MACE-MPA-0 (machine-learned potential) run on MnZn2CoSe4 (space group #111), +1.5% uniaxial strain along [001] (remark: doubtful: it relaxed to a cell whose proportions differ from the given one's by over 8%) finished: strain-induced change in total energy = 0.445 meV per atom, uniaxial stress (tension positive) = 0.408 GPa